First-principles data

## Si0.5Ge0.5(100)-(2×1), with one Cl on each dimer atom, etch step Cl2(g) → 2 Cl (together on the site's own Si), with the surface's Ge-Si (the named bond) and Si-Cl parted (the first reaction of Cl2 near the Si-Ge back bond of (*Ge)(*Si)SiCl2; once the site has reacted with 1 Cl2), 1.22 nm² cell
r2SCAN+rVV10 results
remark: includes the strain of a crowded layer; one random arrangement of the alloy
zero-point correction to the activation barrier from the adsorbed state: -0.01 eV
difference in zero-point vibrational energy between the transition state and the separated reactants: 0.00 eV
zero-point correction to the adsorption energy before reaction: 0.01 eV
zero-point contribution to the reaction energy, referenced to the separated reactants and taken to the product: 0.04 eV

## bare Si(001)-(2×1) surface, biaxial strain +1.5%, reaction SiHCl3(g) → SiHCl2* + Cl* (dissociative adsorption; the two halves go to the two atoms of one dimer) at whichever two nearby dimer atoms give the lowest path (bare Si and bare Si), A = 2.44 nm² per surface cell
r2SCAN+rVV10 results
zero-point energy correction to the activation energy from the adsorbed state: -0.01 eV
change in the transition-state energy on including ZPE, versus separated reactants: 0.00 eV
zero-point energy correction to the adsorption energy before reaction: 0.01 eV
ΔE_ZPE of the product state, referenced to the separated reactants: 0.03 eV